crystal, symmetry, system, theory, result
orthorhombic BaTiMnP2O, Pmmm, -, BEEF-vdW, density of states within about 0.2 eV of the Fermi level 0.524 states/eV per atom; spin polarisation near the Fermi level 2.09 %; largest spin moment on one atom 3.196 μB
rhombohedral NbMoCN, R3m, in the unit cell of NbZrCN, TM, density of states within about 0.2 eV of the Fermi level 0.432 states/eV per atom; mean Fermi velocity 4.712 10⁵ m/s